Simulation summary

HSE gives iridium incorporated on the rhodium sublattice (14-fold site) in Al4NiRh3 (P4/mmm) (1 in every 12 substituted) a density of states within about 0.4 eV of the Fermi energy of 0.238 states/eV per atom.

GAM predicts that lead incorporated on the titanium sublattice in O5Ti2V (C2/c) (1 in every 8 substituted) has a total spin moment ms of the cell of 10 μ_B and a maximum local spin moment of 2.214 μ_B.

r2SCAN+D4 gives AsPSb4 (Cm) a calculated band-gap energy of 0.28 eV.

HSE gives Mn3Pd7 (C2/m) (remark: not the ground state) a density of states within about 0.2 eV of the Fermi energy of 0.304 states/eV per atom, a spin polarization P close to the Fermi level of -27.53 % and a maximum local spin moment of 4.430 μ_B.

HSE gives a CdMgTe5Zn3(100) slab (Imm2) (film thickness 4.4 Å) a calculated band-gap energy of 2.98 eV.

GGA-PBEsol predicts that Ba2Ga4In3Sn (C222) has a density of states within about 0.4 eV of the Fermi energy of 0.317 states/eV per atom.

r²SCAN gives Hf2Nb2VC5 (R-3m) a density of states within about 0.4 eV of the Fermi energy of 0.308 states/eV per atom.

PET-OMat-S (machine-learned potential) gives a neutral chlorine-on-palladium antisite defect in Cl2PdSe6 (P2_1/c) (pure-element reservoirs, 36-atom supercell) (remark: doubtful: it includes the strain energy of another functional's geometry) a defect formation energy of 1.59 eV.

HSE gives a GeNiP3(010) slab (Cc) (film thickness 10.6 Å) an E_vac − EF of 4.63 eV.

PET-OMat-S (machine-learned potential) predicts that CoCu5 (Pm) has a compression modulus of 150 GPa.

HSE gives a neutral oxygen vacancy (site 4 of 8) in Cd3Ga2HfO8 (Cm) (pure-element reservoirs, 28-atom supercell) a defect formation energy of 2.37 eV.

SOGGA gives Br6InSnY (P312) a CBM effective mass of 0.96 m₀.